SrScCuTe3 in P21/m, No. 11, (010)-oriented surface, 4.2 Å thick film by DFT-PBEsol => E_vac − E_CBM 3.42 eV
Mo2S2SeTe in Cm, No. 8, freestanding sheet, layer number N = 1 by HSE06+D3 (remark: doubtful) => E_vac − E_CBM 4.13 eV
HgSbAs in P3m1, No. 156, (11-20)-oriented surface, 9.9 Å thick film by DFT-HSE06 => E_vac − E_CBM 3.87 eV
cadmium oxide in I4/mcm, No. 140, (101)-oriented surface, 8.0 Å thick film by DFT-PBEsol => E_vac − E_CBM 4.78 eV
Rb2MgCl2Br2 in I4/mmm, No. 139, (100)-oriented surface, 12.5 Å thick film by DFT-HSE06 => E_vac − E_CBM 1.65 eV
indium monosulfide, freestanding sheet by DFT-r2SCAN => E_vac − E_CBM 4.37 eV
Fr2HgF2Cl2 in I4/mmm, No. 139, (100)-oriented surface, 9.9 Å thick film by DFT-PBEsol => E_vac − E_CBM 3.12 eV
TlCdBr3 in Pnma, No. 62, (001)-oriented surface, 22.8 Å thick film by DFT-HSE06 => E_vac − E_CBM 3.13 eV
MgCdZn3Te5 in R3m, (11-20) surface, 6.6 Å film by AM05 => E_vac − E_CBM 3.35 eV
orthorhombic zinc germanium nitride in Pna21, No. 33, (010)-oriented surface, 16.0 Å thick film by DFT-HSE06 => E_vac − E_CBM 3.90 eV
Y2HfO5 in Cmcm, No. 63, (001)-oriented surface, 5.4 Å thick film by DFT-r2SCAN => E_vac − E_CBM 1.14 eV
Na3NbSe4 in I-43m, (001) surface, 14.7 Å film by DFT-HSE06 => E_vac − E_CBM 4.11 eV
InAl4PAs4 in Cm, No. 8, (010)-oriented surface, 4.0 Å thick film by rMS-RPBEl => E_vac − E_CBM 3.46 eV
MgInBi in F-43m, No. 216, (110)-oriented surface, 5.0 Å thick film by HSEsol => E_vac − E_CBM 3.60 eV
RbIn4I5 in I4/m, No. 87, (100)-oriented surface, 10.9 Å thick film by TASK => E_vac − E_CBM 1.51 eV
chromium(II) bromide in P42/mnm, No. 136, (001)-oriented surface, 3.7 Å thick film by DFT-HSE06 => E_vac − E_CBM 4.17 eV
Sc3AuO6 in P-1, No. 2, (100)-oriented surface, 12.7 Å thick film by r2SCAN+D3(BJ) => E_vac − E_CBM 3.54 eV
ZrBrCl, neutral vacant Cl site (VCl) in a sheet, supercell size: 36 atoms by HISS => E_vac − E_CBM 3.62 eV
In4NP2As in Cm, (010) surface, 8.0 Å film by r2SCAN+rVV10 => E_vac − E_CBM 4.32 eV
zirconium titanate in P-421m, No. 113, (100)-oriented surface, 4.7 Å thick film by DFT-PBEsol => E_vac − E_CBM 4.09 eV
CdZn2Se3 in P21/m, sheet, 2 layers by optPBE-vdW => E_vac − E_CBM 4.40 eV
Ba2AgSbO6 in I4/m, No. 87, (100)-oriented surface, 5.6 Å thick film by DFT-PBEsol => E_vac − E_CBM 5.09 eV
Mg2SeTe in I-42d, No. 122, (110)-oriented surface, 4.4 Å thick film by MS-B86bl => E_vac − E_CBM 2.63 eV
MnPt2Se6, P replacing Se (PSe) (next to 1 Mn and 2 Pt) in a sheet, 1 out of 18 by DFT-HSE06 (remark: doubtful) => E_vac − E_CBM 5.02 eV